First-principles data

Within PBEsol, potassium thallium bromide (KTlBr2) (R-3m) is found to have a bulk modulus of 18 GPa.
Within LDA, cobalt palladium germanide (Co3Pd2Ge3) (P3m1) is found to have a theoretical band gap of 0.00 eV.
Within AM05, intermetallic VRuCoPd (Pmmm) is found to have an energy of formation of -0.11 eV/atom.
MnCo2Pt8 (C2/m) (-3% biaxial strain in the (100) plane, other dimensions held) was studied in PBEsol, where its density of states within about 0.4 eV of the Fermi level equals 1.106 states/eV per atom, its spin polarisation near the Fermi level equals -10.90 %, its largest spin moment on one atom equals 3.317 μB, its energy relative to the unstrained cell equals 50.40 meV/atom and its mean in-plane stress, positive in tension equals -20.48 GPa.